First-principles data

1. potassium aluminum molybdate (KAlMo₂O₈) [#164], neutral Mo vacancy defect, 36 atoms/cell: DFT-PBE net spin moment of the cell 2 μB, largest spin moment on one atom 0.715 μB
2. ordered LiTa₀.₅Nb₀.₅O₃ [#146], neutral Li vacancy defect (site 2 of 2), 40 atoms/cell: DFT-PBEsol net spin moment of the cell 1 μB, largest spin moment on one atom 0.116 μB
3. CsNbWO6 [Imma], neutral W vacancy, 36-atom cell: DFT-PBEsol net spin moment of the cell 6 μB, largest spin moment on one atom 0.623 μB
4. lanthanum bismuth iron oxide (LaBiFe₂O₆) [#146], Pb on the Fe site (site 2 of 2), on 1 of 6 sublattice sites: DFT-r2SCAN net spin moment of the cell 4.003 μB, largest spin moment on one atom 3.973 μB
5. ordered W₀.₅Mo₀.₅STe [#156], Bi on the Te site (site 1 of 4), on 1 of 12 sublattice sites: PBE+D3(BJ) (remark: doubtful) net spin moment of the cell 0.166 μB, largest spin moment on one atom 0.025 μB
6. sodium manganese iron chloride (Na₄MnFeCl₈) [#10], Pb on the Na site (7-fold site), Pb doping level: 12.5%: optB86b-vdW+U net spin moment of the cell 17 μB, largest spin moment on one atom 4.608 μB
7. zinc metavanadate (ZnV₂O₆) [#5], Ti on the vanadium site, on 1 of 8 sublattice sites: DFT-r2SCAN net spin moment of the cell 1 μB, largest spin moment on one atom 0.387 μB
8. ordered Sn₀.₃Si₀.₇ [#8], neutral Si vacancy defect (site 1 of 7), 30 atoms/cell: DFT-r2SCAN (remark: doubtful) net spin moment of the cell 0.498 μB, largest spin moment on one atom 0.087 μB